compound & system & theory & remark & result \\
\hline
an isolated pair of neutral Ne and Tl atoms & lowest electronic state found, relative to the separate atoms & scalar-relativistic Hartree-Fock & not checked against measurements & interaction energy (0.25 Å apart) 7800.1 eV; interaction energy (0.3 Å apart) 5014.1 eV; interaction energy (0.35 Å apart) 3385.9 eV; interaction energy (0.4 Å apart) 2377.5 eV; interaction energy (0.45 Å apart) 1711.9 eV; interaction energy (0.5 Å apart) 1252.7 eV \\
two-atom system of uncharged Mg and S in free space & lowest electronic state found, relative to the separate atoms & scalar-relativistic r²SCAN & not checked against measurements & interaction energy (0.9 Å apart) 72.77 eV; interaction energy (1 Å apart) 49.35 eV; interaction energy (1.1 Å apart) 34.14 eV; interaction energy (1.2 Å apart) 23.54 eV; interaction energy (1.3 Å apart) 15.72 eV; interaction energy (1.4 Å apart) 9.839 eV \\
two-atom system of uncharged Ca and Bi in free space & lowest electronic state found, relative to the separate atoms & scalar-relativistic MP2 & not checked against measurements; lacks spin-orbit coupling, which matters here; less sure, as one determinant describes the pair poorly & interaction energy (2.4 Å apart) 1.004 eV; interaction energy (2.6 Å apart) 0.139 eV \\
two-atom system of uncharged Sn and Cs in free space & lowest electronic state found, relative to the separate atoms & scalar-relativistic LDA & not checked against measurements & interaction energy (0.8 Å apart) 766.2 eV; interaction energy (0.9 Å apart) 487.6 eV; interaction energy (1 Å apart) 312.5 eV; interaction energy (1.1 Å apart) 204.9 eV; interaction energy (1.2 Å apart) 138.0 eV; interaction energy (1.3 Å apart) 94.98 eV \\
two-atom system of uncharged V and Co in free space & lowest electronic state found, relative to the separate atoms & scalar-relativistic PBE0 & not checked against measurements & interaction energy (0.5 Å apart) 1075.9 eV; interaction energy (0.6 Å apart) 539.9 eV; interaction energy (0.7 Å apart) 288.4 eV; interaction energy (0.8 Å apart) 163.2 eV; interaction energy (0.9 Å apart) 94.67 eV; interaction energy (1 Å apart) 54.47 eV \\
two-atom system of uncharged N and K in free space & lowest electronic state found, relative to the separate atoms & scalar-relativistic ωB97M-V & not checked against measurements & interaction energy (0.35 Å apart) 894.2 eV; interaction energy (0.4 Å apart) 647.0 eV; interaction energy (0.45 Å apart) 485.1 eV; interaction energy (0.5 Å apart) 372.6 eV; interaction energy (0.6 Å apart) 220.8 eV; interaction energy (0.7 Å apart) 126.4 eV \\
two-atom system of uncharged Cu and Ta in free space & lowest electronic state found, relative to the separate atoms & scalar-relativistic LDA & not checked against measurements & interaction energy (0.35 Å apart) 7500.7 eV; interaction energy (0.4 Å apart) 5042.6 eV; interaction energy (0.45 Å apart) 3511.4 eV; interaction energy (0.5 Å apart) 2513.2 eV; interaction energy (0.6 Å apart) 1341.2 eV; interaction energy (0.7 Å apart) 723.9 eV \\
an isolated pair of neutral Al and Br atoms & lowest electronic state found, relative to the separate atoms & scalar-relativistic CCSD(T) & not checked against measurements & interaction energy (1.8 Å apart) -1.718 eV; interaction energy (2 Å apart) -3.812 eV \\
two-atom system of uncharged V and La in free space & lowest electronic state found, relative to the separate atoms & scalar-relativistic Hartree-Fock & not checked against measurements & interaction energy (0.7 Å apart) 638.3 eV; interaction energy (0.8 Å apart) 403.1 eV; interaction energy (0.9 Å apart) 259.6 eV; interaction energy (1 Å apart) 164.3 eV; interaction energy (1.1 Å apart) 107.3 eV; interaction energy (1.2 Å apart) 71.62 eV \\
an isolated pair of neutral Xe atoms & lowest electronic state found, relative to the separate atoms & scalar-relativistic ωB97M-V & the same calculation in r2SCAN missed its lab check on noble gases' repulsion below 80 eV & interaction energy (2.4 Å apart) 5.918 eV; interaction energy (2.6 Å apart) 3.342 eV; interaction energy (2.8 Å apart) 1.843 eV; interaction energy (3 Å apart) 0.983 eV; interaction energy (3.25 Å apart) 0.418 eV; interaction energy (3.5 Å apart) 0.155 eV \\
two-atom system of uncharged Ti and I in free space & lowest electronic state found, relative to the separate atoms & scalar-relativistic ωB97M-V & not checked against measurements & interaction energy (0.6 Å apart) 1075.5 eV; interaction energy (0.7 Å apart) 635.4 eV; interaction energy (0.8 Å apart) 403.0 eV; interaction energy (0.9 Å apart) 268.1 eV; interaction energy (1 Å apart) 181.4 eV; interaction energy (1.1 Å apart) 121.7 eV \\
two-atom system of uncharged Be and Sn in free space & lowest electronic state found, relative to the separate atoms & scalar-relativistic ωB97M-V & not checked against measurements & interaction energy (0.125 Å apart) 9143.2 eV; interaction energy (0.15 Å apart) 6664.7 eV; interaction energy (0.2 Å apart) 3959.2 eV; interaction energy (0.25 Å apart) 2515.9 eV; interaction energy (0.3 Å apart) 1660.4 eV; interaction energy (0.35 Å apart) 1138.9 eV \\
two-atom system of uncharged Ca and Zn in free space & lowest electronic state found, relative to the separate atoms & scalar-relativistic MP2 & not checked against measurements; less sure, as one determinant describes the pair poorly & interaction energy (0.3 Å apart) 4369.2 eV; interaction energy (1.3 Å apart) 27.52 eV; interaction energy (1.4 Å apart) 19.76 eV; interaction energy (1.5 Å apart) 14.57 eV; interaction energy (1.6 Å apart) 10.95 eV \\
two-atom system of uncharged Mg and Fe in free space & lowest electronic state found, relative to the separate atoms & scalar-relativistic LDA & not checked against measurements & interaction energy (0.15 Å apart) 10616.0 eV; interaction energy (0.2 Å apart) 6045.6 eV; interaction energy (0.25 Å apart) 3820.6 eV; interaction energy (0.3 Å apart) 2574.5 eV; interaction energy (0.35 Å apart) 1733.3 eV; interaction energy (0.4 Å apart) 1195.7 eV \\
an isolated pair of neutral Si and Sc atoms & lowest electronic state found, relative to the separate atoms & scalar-relativistic MP2 & not checked against measurements & interaction energy (1 Å apart) 75.05 eV; interaction energy (1.1 Å apart) 47.49 eV; interaction energy (1.2 Å apart) 30.25 eV; interaction energy (1.3 Å apart) 19.17 eV; interaction energy (1.4 Å apart) 12.20 eV; interaction energy (1.5 Å apart) 7.696 eV \\
two-atom system of uncharged Y and Sb in free space & lowest electronic state found, relative to the separate atoms & scalar-relativistic ωB97M-V & not checked against measurements & interaction energy (2.2 Å apart) 0.057 eV; interaction energy (2.4 Å apart) -1.451 eV \\